Simulation summary

| crystal | space group | case | functional | remark | result |
|---|---|---|---|---|---|
| K5PdO2Br | P4/mmm | Sr substituting for K (10-fold site), 1 in 20 | r2SCAN+rVV10 | doubtful: the moment doesn't fit the electron count, so bands are partly filled on this k-mesh | net μ<sub>spin</sub> per cell 0.832 μB; maximum local spin moment 0.010 μB |
| orthorhombic Sc<sub>2</sub>In<sub>3</sub>AlN<sub>6</sub> | Pmm2 | neutral Sc vacancy defect (Vac<sub>Sc</sub>) (site 2 of 2), 48-atom cell | HSE06 | doubtful | net μ<sub>spin</sub> per cell 3 μB |
| Ca6GeO8 | Fm-3m | neutral Ca vacancy, 30-atom cell | PBEsol | - | net μ<sub>spin</sub> per cell 1.999 μB; maximum local spin moment 0.298 μB |
| tetragonal AlHfNbO<sub>6</sub> | P4<sub>2</sub>nm | substitutional N impurity at the O site (N<sub>O</sub>) (site 1 of 3), 8.33% N | r2SCAN+D3(BJ)-ATM | - | net μ<sub>spin</sub> per cell 1 μB; maximum local spin moment 0.692 μB |
| wadsleyite-type Zn<sub>2</sub>SiO<sub>4</sub> | - | substitutional Cu impurity at the Si site (Cu<sub>Si</sub>), 1 in 4 | AM05 | doubtful: the moment doesn't fit the electron count, so bands are partly filled on this k-mesh | net μ<sub>spin</sub> per cell 2.695 μB; maximum local spin moment 0.774 μB |
| beta-SeO2 | Pmc21 | Ir substituting for Se (site 2 of 2), 1 in 8 | rVV10 | - | net μ<sub>spin</sub> per cell 1 μB; maximum local spin moment 0.353 μB |
| hexagonal Sr<sub>2</sub>NiZn<sub>2</sub>P<sub>3</sub> | P6<sub>3</sub>/mmc | substitutional Ba impurity at the Sr site (Ba<sub>Sr</sub>), 1 in 12 | LDA | doubtful | net μ<sub>spin</sub> per cell 0.005 μB |
| Ag<sub>2</sub>WSe<sub>4</sub> | - | substitutional Ta impurity at the W site (Ta<sub>W</sub>) in a sheet, 1 in 4 | r2SCAN+rVV10 | doubtful | net μ<sub>spin</sub> per cell 0.500 μB; maximum local spin moment 0.048 μB |
| rhombohedral CaMgTi<sub>2</sub>O<sub>6</sub> | R3 | substitutional Cu impurity at the Mg site (Cu<sub>Mg</sub>), 1 in 4 | r2SCAN | - | net μ<sub>spin</sub> per cell 1 μB; maximum local spin moment 0.668 μB |
| La3Mn2Sb3O14 | R-3m | Sn substituting for Sb, 1 in 6 | r2SCAN | - | net μ<sub>spin</sub> per cell 19 μB; maximum local spin moment 4.253 μB |
| double perovskite Ba2CoMoO6 | - | Nb_Mo, 1 out of 4 | HSE06 | - | net μ<sub>spin</sub> per cell 13 μB; maximum local spin moment 3.099 μB |
| V2Si2O7 | Fd-3m | F substituting for O (next to 4 V), 1 in 28 | PBEsol | - | net μ<sub>spin</sub> per cell 17 μB; maximum local spin moment 1.744 μB |
| tetragonal RbNaMg<sub>2</sub>P<sub>2</sub> | P4mm | neutral Na vacancy defect (Vac<sub>Na</sub>), 24-atom cell | r2SCAN+D3(BJ)-ATM | doubtful: the moment doesn't fit the electron count, so bands are partly filled on this k-mesh | net μ<sub>spin</sub> per cell 0.823 μB; maximum local spin moment 0.102 μB |
| orthorhombic Ba<sub>5</sub>P<sub>4</sub> | Cmce | substitutional La impurity at the Ba site (La<sub>Ba</sub>) (14-fold site), 1 in 20 | r2SCAN+D4 | - | net μ<sub>spin</sub> per cell 1 μB; maximum local spin moment 0.250 μB |
| rhombohedral MgLuAlO<sub>4</sub> | R3m | neutral Mg-on-Al antisite defect (Mg<sub>Al</sub>), 28-atom cell | r2SCAN | - | net μ<sub>spin</sub> per cell 1 μB; maximum local spin moment 0.093 μB |
| tetragonal KAcCl<sub>4</sub> | P4/mmm | neutral Cl vacancy defect (Vac<sub>Cl</sub>), 24-atom cell | PBEsol | - | net μ<sub>spin</sub> per cell 1 μB; maximum local spin moment 0.073 μB |
| MnGa2S4 | I-4 | Pb substituting for Ga (site 1 of 2), 1 in 10 | PBEsol | - | net μ<sub>spin</sub> per cell 24 μB; maximum local spin moment 4.163 μB |
| β-Mn-type Mo<sub>3</sub>Co<sub>2</sub>N | - | neutral Mo vacancy defect (Vac<sub>Mo</sub>), 24-atom cell | HSE12s | - | net μ<sub>spin</sub> per cell 16.11 μB; maximum local spin moment 2.496 μB |
| monoclinic AgRhF<sub>4</sub> | P2<sub>1</sub>/c | substitutional Pd impurity at the Rh site (Pd<sub>Rh</sub>), 1 in 4 | mBEEF | - | net μ<sub>spin</sub> per cell 1 μB; maximum local spin moment 0.768 μB |
| monoclinic In<sub>3</sub>Ga<sub>2</sub>AlAs<sub>6</sub> | Pm | substitutional Er impurity at the Al site (Er<sub>Al</sub>), 1 in 4 | PBEsol | doubtful | net μ<sub>spin</sub> per cell 2.761 μB; maximum local spin moment 2.637 μB |
| Sr2OBr2 | Ibam | P substituting for O, 1 in 6 | PBEsol | - | net μ<sub>spin</sub> per cell 1 μB |
| TiSnS<sub>3</sub>Se | - | neutral S vacancy defect (Vac<sub>S</sub>) (site 4 of 6) in a sheet, 36-atom cell | LDA | - | net μ<sub>spin</sub> per cell 1.991 μB; maximum local spin moment 0.580 μB |
| Li2In2STe3 | C2 | Bi substituting for Te (site 1 of 2), 1 in 12 | r2SCAN | - | net μ<sub>spin</sub> per cell 1 μB; maximum local spin moment 0.390 μB |
| cubic Laves phase UIr<sub>2</sub> | - | substitutional Zr impurity at the U site (Zr<sub>U</sub>), 1 in 8 | PBEsol | doubtful | net μ<sub>spin</sub> per cell 7.385 μB |
| CdIn2O4 | I41/amd | V substituting for In, 1 in 8 | PBEsol | doubtful: the moment doesn't fit the electron count, so bands are partly filled on this k-mesh | net μ<sub>spin</sub> per cell 1.669 μB; maximum local spin moment 1.339 μB |
| monoclinic ScNiF<sub>5</sub> | C2/c | neutral Ni vacancy defect (Vac<sub>Ni</sub>), 28-atom cell | PBEsol | not the ground state; doubtful: the run may have ended in a false, metastable or unconverged electronic or spin state | net μ<sub>spin</sub> per cell 4.002 μB; maximum local spin moment 1.567 μB |
| stannite Cu<sub>2</sub>HgSiTe<sub>4</sub> | - | substitutional Pb impurity at the Hg site (Pb<sub>Hg</sub>), 1 in 4 | PBEsol | doubtful | net μ<sub>spin</sub> per cell 0.186 μB; maximum local spin moment 0.018 μB |
| monoclinic CdHg<sub>2</sub>Zn<sub>2</sub>Se<sub>5</sub> | Cm | substitutional Mn impurity at the Zn site (Mn<sub>Zn</sub>) (site 1 of 2), 1 in 6 | r2SCAN | - | net μ<sub>spin</sub> per cell 5 μB; maximum local spin moment 4.441 μB |
| alpha-P3N5 | C2/c | Se substituting for N (site 3 of 3), 1 in 30 | MS2 | - | net μ<sub>spin</sub> per cell 1 μB; maximum local spin moment 0.167 μB |
| K2PRb | #225 | sulfur substituting for phosphorus, 1 out of 8 | PBEsol | doubtful: the moment doesn't fit the electron count, so bands are partly filled on this k-mesh | net μ<sub>spin</sub> per cell 0.728 μB; maximum local spin moment 0.006 μB |
| M-YTaO<sub>4</sub> | - | substitutional Ru impurity at the Ta site (Ru<sub>Ta</sub>), 1 in 4 | r2SCAN+D3(BJ) | - | net μ<sub>spin</sub> per cell 3 μB; maximum local spin moment 1.626 μB |
| tetragonal CdFe<sub>2</sub>O<sub>4</sub> | I4<sub>1</sub>/amd | neutral interstitial F (F<sub>i</sub>), 28-atom cell | LDA | doubtful: the moment doesn't fit the electron count, so bands are partly filled on this k-mesh | net μ<sub>spin</sub> per cell 1.142 μB; maximum local spin moment 3.957 μB |